{"formula": "amorphous phase of In-Ga-Zn-O with 4:1:1 cation stoichiometry", "case": "In atom (bonded to 5 O; 3.77 Å from the defect) at an O vacancy holding one H (charge -1; as H on metal; the missing O was bonded to 3 In and 1 Zn; nearest metals Zn at 1.6 Å, In at 2.1 Å, In at 2.2 Å, In at 3.6 Å and In at 3.7 Å)", "xc": "LAK on r²SCAN geometries", "remark": "such values missed their lab check, which had only other elements; a learned potential made the glass; it may ionize in a larger cell; metals trap two of the electrons, and in HSE06 such forms are almost never as stable as charge +1; includes a lasting rearrangement of the glass", "¹¹⁵In quadrupolar coupling constant C_Q [MHz]": 169}
{"formula": "amorphous form of In2O3", "case": "In atom (bonded to 6 O and 1 H; to 7 O without the defect; 2.03 Å from the defect) at interstitial H (charge -1; as H on metal; nearest metals In at 1.9 Å, In at 2.0 Å, In at 2.8 Å, In at 2.8 Å and In at 3.3 Å)", "xc": "r2SCAN", "remark": "such values missed their lab check, which had only other elements; a learned potential made the glass; usually not the lowest form at this charge", "¹¹⁵In quadrupolar coupling constant C_Q [MHz]": -129, "η (EFG)": 0.48}
{"formula": "amorphous phase of In-Ga-Zn-O with 2:1:2 cation stoichiometry", "case": "In atom (bonded to 6 O; 3.94 Å from the defect) at an O vacancy holding one H (charge +1; as H on metal; the missing O was bonded to 2 Ga and 1 Zn; nearest metals Ga at 1.8 Å, Zn at 2.1 Å, Ga at 2.3 Å, Zn at 2.9 Å and In at 3.2 Å)", "xc": "HSE06 on r²SCAN geometries", "remark": "such values missed their lab check, which had only other elements; a learned potential made the glass; the sign means little, as η is near 1", "¹¹⁵In quadrupolar coupling constant C_Q [MHz]": -214}
{"formula": "amorphous In-Zn mixed oxide with a molar In-to-Zn ratio of 1:3", "case": "In atom (bonded to 6 O at 2.13 to 2.25 Å), defect-free, melt-quenched sample 1", "xc": "HSE06 on r²SCAN geometries", "remark": "such values missed their lab check, which had only other elements; a learned potential made the glass", "¹¹⁵In quadrupolar coupling constant C_Q [MHz]": 66}
{"formula": "amorphous form of InGaZnO4", "case": "In atom (bonded to 6 O; 2.98 Å from the defect) at an O vacancy holding two H (charge +2; as one H on metal and a hydroxyl; the missing O was bonded to 1 In, 1 Ga and 1 Zn; nearest metals Zn at 1.9 Å, Ga at 2.0 Å, In at 2.5 Å, Ga at 2.7 Å and Ga at 3.1 Å)", "xc": "LAK on r²SCAN geometries", "remark": "such values missed their lab check, which had only other elements; a learned potential made the glass; the sign means little, as η is near 1", "¹¹⁵In quadrupolar coupling constant C_Q [MHz]": -168}
{"formula": "amorphous In-Zn mixed oxide with a molar In-to-Zn ratio of 2:1", "case": "In atom (bonded to 4 O; to 5 O without the defect; 2.13 Å from the defect) at an O vacancy (charge 0; the missing O was bonded to 3 In; nearest metals In at 1.4 Å, In at 2.1 Å, In at 2.4 Å, In at 3.3 Å and In at 3.3 Å)", "xc": "LAK on r²SCAN geometries", "remark": "such values missed their lab check, which had only other elements; a learned potential made the glass; the sign means little, as η is near 1", "¹¹⁵In quadrupolar coupling constant C_Q [MHz]": -129}
{"formula": "amorphous phase of In-Ga-Zn-O with 3:1:2 cation stoichiometry", "case": "In atom (bonded to 6 O at 2.14 to 2.25 Å), defect-free, melt-quenched sample 3", "xc": "r²SCAN with semicore states", "remark": "such values missed their lab check, which had only other elements; a learned potential made the glass", "¹¹⁵In quadrupolar coupling constant C_Q [MHz]": 188}
{"formula": "amorphous In-Ga mixed oxide with a molar In-to-Ga ratio of 3:1", "case": "In atom (bonded to 5 O; 3.49 Å from the defect) at an O vacancy (charge 0; the missing O was bonded to 1 In and 2 Ga; nearest metals Ga at 1.6 Å, Ga at 1.9 Å, In at 2.0 Å, Ga at 3.2 Å and In at 3.2 Å)", "xc": "HSE06 on r²SCAN geometries", "remark": "such values missed their lab check, which had only other elements; a learned potential made the glass", "¹¹⁵In quadrupolar coupling constant C_Q [MHz]": 255}
{"formula": "amorphous In-Ga-Zn oxide (In:Ga:Zn = 10:1:1)", "case": "In atom (bonded to 5 O; to 6 O without the defect; 3.32 Å from the defect) at interstitial H (charge -1; as a hydroxyl; nearest metals In at 2.5 Å, In at 2.8 Å, In at 2.8 Å, Ga at 2.8 Å and Zn at 2.9 Å)", "xc": "LAK on r²SCAN geometries", "remark": "such values missed their lab check, which had only other elements; a learned potential made the glass; it may ionize in a larger cell; metals trap two of the electrons, and in HSE06 such forms are almost never as stable as charge +1; includes a lasting rearrangement of the glass", "¹¹⁵In quadrupolar coupling constant C_Q [MHz]": 170}
{"formula": "amorphous phase of In-Ga-Zn-O with 3:1:1 cation stoichiometry", "case": "In atom (bonded to 5 O; 2.63 Å from the defect) at interstitial H (charge +1; as a hydroxyl; nearest metals Ga at 2.6 Å, In at 2.6 Å, In at 2.6 Å, In at 3.0 Å and Zn at 3.2 Å)", "xc": "HSE06 on r²SCAN geometries", "remark": "such values missed their lab check, which had only other elements; a learned potential made the glass", "¹¹⁵In quadrupolar coupling constant C_Q [MHz]": 255}
{"formula": "amorphous In-Ga mixed oxide with a molar In-to-Ga ratio of 1:1", "case": "In atom (bonded to 5 O at 2.02 to 2.25 Å), defect-free, melt-quenched sample 2", "xc": "LAK on r²SCAN geometries", "remark": "such values missed their lab check, which had only other elements; a learned potential made the glass; the sign means little, as η is near 1", "¹¹⁵In quadrupolar coupling constant C_Q [MHz]": 331}
{"formula": "amorphous In-Zn mixed oxide with a molar In-to-Zn ratio of 1:1", "case": "In atom (bonded to 5 O at 2.04 to 2.32 Å), defect-free, melt-quenched sample 1", "xc": "LAK on r²SCAN geometries", "remark": "such values missed their lab check, which had only other elements; a learned potential made the glass", "¹¹⁵In quadrupolar coupling constant C_Q [MHz]": -208}
{"formula": "amorphous phase of In-Ga-Zn-O with 1:2:1 cation stoichiometry", "case": "In atom (bonded to 5 O; 3.94 Å from the defect) at an O vacancy (charge 0; the missing O was bonded to 1 In and 2 Ga; nearest metals In at 1.6 Å, Ga at 1.7 Å, Ga at 2.1 Å, Ga at 3.5 Å and Ga at 3.7 Å)", "xc": "LAK on r²SCAN geometries", "remark": "such values missed their lab check, which had only other elements; a learned potential made the glass; the sign means little, as η is near 1", "¹¹⁵In quadrupolar coupling constant C_Q [MHz]": 275}
{"formula": "amorphous In-Ga mixed oxide with a molar In-to-Ga ratio of 1:2", "case": "In atom (bonded to 5 O; 3.52 Å from the defect) at an O vacancy holding one H (charge -1; as H on metal; the missing O was bonded to 4 In; nearest metals In at 2.0 Å, In at 2.1 Å, In at 2.2 Å, In at 2.8 Å and Ga at 3.3 Å)", "xc": "HSE06 on r²SCAN geometries", "remark": "such values missed their lab check, which had only other elements; a learned potential made the glass; metals trap two of the electrons, and in HSE06 such forms are almost never as stable as charge +1", "¹¹⁵In quadrupolar coupling constant C_Q [MHz]": 76}
{"formula": "amorphous phase of In-Ga-Zn-O with 2:3:1 cation stoichiometry", "case": "In atom (bonded to 6 O at 2.07 to 2.48 Å), defect-free, melt-quenched sample 2", "xc": "HSE06 on r²SCAN geometries", "remark": "such values missed their lab check, which had only other elements; a learned potential made the glass; the sign means little, as η is near 1", "¹¹⁵In quadrupolar coupling constant C_Q [MHz]": 236}
{"formula": "amorphous In-Zn oxide (In:Zn = 5:1)", "case": "In atom (bonded to 6 O at 2.07 to 2.33 Å), defect-free, quenched sample 2", "xc": "HSE06 on r²SCAN geometries", "remark": "such values missed their lab check, which had only other elements; a learned potential made the glass", "¹¹⁵In quadrupolar coupling constant C_Q [MHz]": -195}
{"formula": "amorphous In-Ga-Zn oxide (In:Ga:Zn = 4:2:3)", "case": "In atom (bonded to 5 O; 3.75 Å from the defect) at an O vacancy (charge +2; the missing O was bonded to 2 In, 1 Ga and 1 Zn; nearest metals Zn at 1.8 Å, Ga at 2.5 Å, In at 2.6 Å, In at 2.7 Å and Zn at 3.5 Å)", "xc": "HSE06 on r²SCAN geometries", "remark": "such values missed their lab check, which had only other elements; a learned potential made the glass; the structure isn't a minimum in HSE06", "¹¹⁵In quadrupolar coupling constant C_Q [MHz]": -156}
{"formula": "amorphous In-Ga mixed oxide with a molar In-to-Ga ratio of 2:1", "case": "In atom (bonded to 6 O; 3.26 Å from the defect) at an O vacancy (charge +2; the missing O was bonded to 1 In and 2 Ga; nearest metals Ga at 2.1 Å, In at 2.4 Å, Ga at 2.6 Å, In at 3.3 Å and In at 3.3 Å)", "xc": "r2SCAN", "remark": "such values missed their lab check, which had only other elements; a learned potential made the glass", "¹¹⁵In quadrupolar coupling constant C_Q [MHz]": 224, "η (EFG)": 0.34}
{"formula": "amorphous phase of In-Ga-Zn-O with 1:1:4 cation stoichiometry", "case": "In atom (bonded to 5 O; 3.86 Å from the defect) at interstitial H (charge +1; as a hydroxyl; nearest metals Zn at 2.3 Å, Ga at 2.4 Å, Ga at 2.7 Å, Zn at 2.8 Å and Zn at 3.2 Å)", "xc": "LAK on r²SCAN geometries", "remark": "such values missed their lab check, which had only other elements; a learned potential made the glass; includes a lasting rearrangement of the glass", "¹¹⁵In quadrupolar coupling constant C_Q [MHz]": 169}
{"formula": "amorphous In-Ga-Zn oxide (In:Ga:Zn = 2:2:1)", "case": "In atom (bonded to 5 O; 3.92 Å from the defect) at interstitial H (charge +1; as a hydroxyl; nearest metals Ga at 2.3 Å, Zn at 2.6 Å, Ga at 2.9 Å, In at 3.1 Å and Ga at 3.2 Å)", "xc": "r2SCAN", "remark": "such values missed their lab check, which had only other elements; a learned potential made the glass; includes a lasting rearrangement of the glass", "¹¹⁵In quadrupolar coupling constant C_Q [MHz]": -162, "η (EFG)": 0.78}
{"formula": "amorphous In-Ga-Zn oxide (In:Ga:Zn = 2:1:3)", "case": "In atom (bonded to 6 O; 3.31 Å from the defect) at an O vacancy holding one H (charge +1; as H on metal; the missing O was bonded to 2 In and 1 Zn; nearest metals Zn at 1.8 Å, In at 2.0 Å, In at 2.3 Å, In at 3.3 Å and Zn at 3.5 Å)", "xc": "HSE06 on r²SCAN geometries", "remark": "such values missed their lab check, which had only other elements; a learned potential made the glass", "¹¹⁵In quadrupolar coupling constant C_Q [MHz]": -224}
{"formula": "amorphous phase of In-Ga-Zn-O with 3:2:1 cation stoichiometry", "case": "In atom (bonded to 6 O at 2.05 to 2.44 Å), defect-free, melt-quenched sample 2", "xc": "r²SCAN with semicore states", "remark": "such values missed their lab check, which had only other elements; a learned potential made the glass; the sign means little, as η is near 1", "¹¹⁵In quadrupolar coupling constant C_Q [MHz]": 348}
{"formula": "amorphous phase of In-Ga-Zn-O with 1:1:2 cation stoichiometry", "case": "In atom (bonded to 5 O at 2.09 to 2.37 Å), defect-free, melt-quenched sample 3", "xc": "r2SCAN", "remark": "such values missed their lab check, which had only other elements; a learned potential made the glass", "¹¹⁵In quadrupolar coupling constant C_Q [MHz]": -233, "η (EFG)": 0.68}